Calculated properties

* diffusion of the pair of substitutional B and a vacancy on Si sites along the (101) twin boundary in MnP-type NiSi: r2SCAN (remark: not checked against measurements) segregation energy from the same defect in bulk NiSi (negative if bound) -0.05 eV